Calculated properties

Calculations on Hf₂CN in R3̄m with r2SCAN yield a volume of 12.0 Å³ per atom.

Calculations on NaAgF2 in P4/mmm with PET-MAD-S 1.6 (machine-learned potential) yield an elastic constant C44 of 11.88 GPa, a Poisson's ratio (Hill average) of 0.393, a longitudinal speed of sound in a polycrystal of 3.972 km/s, a transverse speed of sound in a polycrystal of 1.671 km/s and an elastic Debye temperature of 233.2 K.

Calculations on IrRu₆ in P3̄m1 (+1.6% biaxial strain parallel to (101̄0)) with r2SCAN yield a density of states within about 0.4 eV of the Fermi level of 0.851 states/eV per atom, an energy relative to the unstrained cell of 14.09 meV/atom and a mean in-plane stress, positive in tension of 10.43 GPa.

Calculations on In₂GaSb₂Bi in Imm2 with r2SCAN yield a calculated band gap of 0.00 eV.

Calculations on GaAlIn₂O₆ in R3 with SevenNet-0 (machine-learned potential) yield a volume of 11.1 Å³ per atom.

Calculations on SnPbBr₂I₂ in Pm with rev-vdW-DF2 yield a lattice constant a of 7.690 Å, a lattice constant b of 4.448 Å, a lattice constant c of 33.54 Å, a density of 5.352 g/cm³, a mean distance to the nearest neighbour of 3.096 Å and a β of the conventional cell of 90.46 °.

With PBE, we obtain for Sn₃As₄ in P6₃/m a density of states within about 0.4 eV of the Fermi level of 0.294 states/eV per atom.

With PBEsol, we obtain for SnCu₂Ag in F4̄3m a density of states within about 0.2 eV of the Fermi level of 0.222 states/eV per atom, a mean Fermi velocity of 11.95 10⁵ m/s, an elastic constant C11 of 104.3 GPa, an elastic constant C12 of 118.7 GPa and an elastic constant C44 of 37.49 GPa.

Calculations on BaWO4 in I41/a (on the lattice of SrWO4) with PBE yield a calculated band gap of 4.61 eV.

Calculations on a 2D form of GeBi₂Te₄ (strained +2% along both in-plane axes) with PBEsol yield a mean distance to the nearest neighbour of 3.016 Å, a height between the outermost atoms of 10.90 Å, a shortest distance from Ge to its first shell of neighbours of 2.840 Å and a longest distance from Ge to its first shell of neighbours of 2.840 Å.

Calculations on InGaO3 in R3c (+0.8% biaxial strain in the (0001) plane) with PBEsol yield a strain normal to the (0001) plane of -0.695 %.

Calculations on a 2D form of VZrSe₂Te₂ with LDA (remark: doubtful) yield a density of states within about 0.2 eV of the Fermi level of 0.624 states/eV per atom.

With vdW-DF-cx, we obtain for ordered MgS₀.₅Se₀.₅ in R3m a calculated band gap of 2.82 eV.

With AM05, we obtain for Fe₂RuBiO₆ in R3 a formation energy of -1.07 eV per atom.

With HSE06@PBE, we obtain for GaIn₃P₂As₂ in Cm (-1% [010] uniaxial strain) a calculated band gap of 0.83 eV.

With LDA, we obtain for Bi₅SbTe₆ in P3m1 a formation energy of -0.16 eV per atom.

Calculations on CePt2Si2 in P4/nmm with SCAN yield a density of states within about 0.2 eV of the Fermi level of 0.644 states/eV per atom.

With MACE-MPA-0 (machine-learned potential), we obtain for In₅CuO₈ in F4̄3m a volume of 13.9 Å³ per atom.

Calculations on Ti₂MnAs₂O₁₀ in P2₁/c with PBE+U yield a net magnetic moment of 0.33 μB per atom.

Calculations on ordered Cd₀.₂Zn₀.₈Te in I4̄m2 with LDA yield a formation energy of -0.38 eV per atom.

With PET-OMat-S (machine-learned potential), we obtain for NbTaLi₂O₆ in R3̄ (under biaxial strain of +2% in the (0001) plane, other dimensions fixed) an energy relative to the unstrained cell of 7.710 meV/atom and a mean in-plane stress, positive in tension of 5.392 GPa.

Calculations on Ni₄PdPtFe₂ in Amm2 with PET-OMat-S (machine-learned potential) yield a bulk modulus of 166 GPa.

With r2SCAN, we obtain for TaNb3O8 in C2/m (at 15 GPa) a density of states within about 0.4 eV of the Fermi level of 0.374 states/eV per atom.

With PET-OMat-S (machine-learned potential), we obtain for ordered Sn₀.₀₆₂₅Ge₀.₀₆₂₅Si₀.₈₇₅ in P4̄2m a shear modulus (Hill average) of 55.80 GPa, a Young's modulus (Hill average) of 136.0 GPa, an elastic constant C11 of 136.4 GPa, an elastic constant C12 of 52.72 GPa, an elastic constant C13 of 52.40 GPa and an elastic constant C33 of 136.9 GPa.